Q: What does HISS give for Ga on Si's site near the interface of Si3N4 on the polar faces of Al0.25Ga0.75N (1.9 Å into the amorphous Si3N4 from interface 1, the metal face, (0001), of Al0.25Ga0.75N against Si3N4, at a site bonded to 4 N) (remark: one site in one model; includes a wider rearrangement of the stack; involves a charge at which the stack's own anions bond to each other; the defect moves or rebonds away from this site; the same calculation in HSE06 missed its lab check)?
A: The +1/-1 CTL relative to the Al₀.₂₅Ga₀.₇₅N VBM is 1.97 eV.

Q: What does HSE give for an N vacancy with added 2 H near the interface of Al2O3 on Al0.25Ga0.75N(0001) (1.5 Å into the Al0.25Ga0.75N from interface 1, the Ga face, (0001), of Al0.25Ga0.75N against Al2O3) (remark: one site in one model; this method missed its lab check)?
A: The +1/-1 CTL relative to the Al₀.₂₅Ga₀.₇₅N VBM is 3.02 eV.